| compound | system | functional | remark | result |
|---|---|---|---|---|
| beta-trisilicon tetranitride | Zn at the Si position (Zn_{Si}), charge 0, spin 1, about Cs symmetry, nucleus: N with 2 Si at 1.74 to 1.75 Å and 1 Zn at 1.95 Å, with the most spin | HSE06 | - | ¹⁴N Fermi contact hyperfine constant 13.6 MHz; b(¹⁴N) in A∥ = a + 2b 17.8 MHz; e²Qq/h (¹⁴N) 4.34 MHz; η_Q 0.49; Voronoi spin population of the atom 0.737 electrons; spin-up minus spin-down s occupation in the atom's PAW sphere 0.019 electrons |
| wurtzite gallium mononitride | F-vacancy pair (F_{N}–V_{Ga}), charge +1, spin 1, about Cs symmetry, nucleus: N with 3 Ga at 1.92 to 1.93 Å, with the most spin, mean of 2 alike | DD-PBE0 on HSE06 geometries | the ground state is unsure | ¹⁴N Fermi contact hyperfine constant 16.4 MHz; b(¹⁴N) in A∥ = a + 2b 18.2 MHz; e²Qq/h (¹⁴N) 3.87 MHz; Voronoi spin population of the atom 0.797 electrons |